Simulation summary

## Cs2TiTe2Se in P-1
r2SCAN+rVV10 shifted to the HSE06 gap results
refractive index at 589 nm in a direction 19° from the a axis: 2.11
index of refraction at 37° to the b-axis for a wavelength of 589 nm: 2.64
589 nm refractive index for polarization 32° off the c-axis: 2.75

## Mg2Pt2Zn in Immm
r2SCAN results
ε2^inter(0.5 eV): 14
ε2^inter(0.75 eV): 11
ε2^inter(1 eV): 18
ε2^inter(1.25 eV): 12
ε2^inter(1.5 eV): 7.1
ε2^inter(2 eV): 8.8

## double perovskite BaNdMn2O6
r2SCAN results
average manganese spin moment with its induced spin polarisation included: 3.49 μB

## BaNi3(P2O7)2 in P21/c
HSE06 results
calculated minimum direct energy gap: 5.38 eV

## C20H14SSe in P-1
r2SCAN+rVV10 results
energy spacing of the two uppermost valence bands: 0.02 eV

## Cu2ZnO4 in I41/a
r2SCAN results
elastic stiffness C11: 203 GPa
elastic stiffness C12: 109 GPa
elastic stiffness C13: 168 GPa
elastic stiffness C33: 274 GPa
elastic stiffness C44: 74.1 GPa
elastic stiffness C66: 34.9 GPa

## LiLaHf2N4 in Cmcm
r2SCAN results
nitrogen 2p occupation number per atom: 4.2
nitrogen 2p band centre (filled states only, valence band top at zero): -2.37 eV

## Ba2Mg4AuGe3 in P-4m2
r2SCAN results
Bader volume averaged over Ba sites: 28.2 Å3
Bader volume averaged over Mg sites: 7.5 Å3
Bader volume averaged over Au sites: 34.3 Å3
Bader volume averaged over Ge sites: 42.9 Å3